Computed values

| Formula | System | Theory | Remark | Result |
|---|---|---|---|---|
| sapphire (Al2O3) | La-Si pair (La_Al–Si_Al), most stable geometry for each charge state | r2SCAN meta-GGA | its two charges lie on unlike sites or axes; not checked against measurements | trap level Et − Ev (+/-) 6.14 eV; pressure coefficient of ε(+1/-1) − EV 41 meV/GPa; pressure dependence of the (+1/-1) level depth below EC, d(EC − ET)/dP 8 meV/GPa |
| baddeleyite-type HfO2 | Lu-Ta pair (Lu_Hf–Ta_Hf), most stable geometry for each charge state | HSEsol | not checked against measurements | trap level Et − Ev (+/0) 0.25 eV; pressure coefficient of ε(+1/0) − EV 6 meV/GPa; pressure dependence of the (+1/0) level depth below EC, d(EC − ET)/dP 6 meV/GPa |